DFT results

## adsorbed CH₃CH(CH₃)NC(CH₃)NC(CH₂)CH₃ on Al-terminated θ-CuAl₂(001)
RPBE//rev-vdW-DF2 results
remark: the same calculation in rev-vdW-DF2 missed its lab check
formation energy relative to CH₄(g), NH₃(g) and H₂(g): 8.79 eV

## N_O defect in a-In-Ga-O (In/Ga = 2/1), replacing O that was bonded to In at 2.14, 2.16, 2.20 and 2.38 Å, Fermi energy at the conduction band edge, with respect to ½N₂ and ½O₂
DD-PBE0 results
remark: a learned potential made the glass; not checked against measurements, and a related check on crystals missed; a single hole may be bound too weakly; one site in one model
formation energy in charge state 0: 4.72 eV

## CH₂CNHCH adsorbed on the Rh(111) surface
RPBE//rev-vdW-DF2 results
remark: the same calculation in rev-vdW-DF2 missed its lab check
formation energy relative to CH₄(g), NH₃(g) and H₂(g): 4.62 eV

## CH₃C(C)CHC(CH₃)CHO adsorbed on the Ru(0001) surface
RPBE//rev-vdW-DF2 results
remark: the same calculation in rev-vdW-DF2 missed its lab check
formation energy relative to CH₄(g), H₂O(g) and H₂(g): 8.07 eV

## N_O defect in a-Ga-Zn-O (Ga/Zn = 2/1), in place of an O atom that had three Ga neighbors at 1.84, 1.86 and 1.87 Å, Fermi level at the bottom of the conduction band, with 1/2 N₂ and 1/2 O₂ as references
DD-PBE0 results
remark: a learned potential made the glass; not checked against measurements, and a related check on crystals missed; one site in one model
formation energy in charge state +1: 6.79 eV
formation energy in charge state -1: 2.39 eV

## Hf(N(CH3)2)Cp adsorbed on Hf/N-terminated HfN(100)
r2SCAN+rVV10//rev-vdW-DF2 results
remark: the same calculation in rev-vdW-DF2 missed its lab check; the program warned about an electronic state
energy of formation from Hf(s), CH₄(g), NH₃(g) and H₂(g): 5.15 eV

## atomic B adsorbed on Al/Ir-terminated IrAl(110)
RPBE//rev-vdW-DF2 results
remark: the same calculation in rev-vdW-DF2 missed its lab check
formation energy ΔE_f with respect to gaseous BH₃ and H₂: -0.79 eV

## atomic H adsorbed on Ni/Si-terminated NiSi(111) precovered with 2.6 H per nm², supercell area of 1.54 nm²
optB88-vdW//rev-vdW-DF2 results
remark: the same calculation in rev-vdW-DF2 missed its lab check on clean surfaces; the layer rearranges into a higher form than its reference, and a lower one may exist
E_f [reference species: H₂(g)]: -0.23 eV

## CH₃CC on the Al/Sc-terminated (111) surface of Al₃Sc
optB88-vdW//rev-vdW-DF2 results
remark: the same calculation in rev-vdW-DF2 missed its lab check
formation energy ΔE_f with respect to gaseous CH₄ and H₂: 3.27 eV

## Cl on O's site in amorphous InGaZnO4, at an O site originally bonded to Ga at 1.86 Å, Zn at 1.97 Å, In at 2.21 Å, Fermi level at the conduction band minimum, against ½Cl2 and ½O2
DD-PBE0 results
remark: a learned potential made the glass; not checked against measurements; one site in one model
formation energy in charge state +1: 2.60 eV

## Si(CH₃)₃ adsorbed on the Mo(110) surface
optB88-vdW//rev-vdW-DF2 results
remark: the same calculation in rev-vdW-DF2 missed its lab check
formation energy relative to CH₄(g), SiH₄(g) and H₂(g): -0.43 eV

## F on O's site in amorphous In-Ga-Zn oxide (In:Ga:Zn = 1:1:2), at an O site originally bonded to Zn at 1.97 Å, In at 2.12 Å, In at 2.17 Å, In at 2.30 Å, Fermi level at the conduction band minimum, against ½F2 and ½O2
DD-PBE0 results
remark: a learned potential made the glass; not checked against measurements; one site in one model; includes a lasting rearrangement of the glass
formation energy in charge state -1: -0.62 eV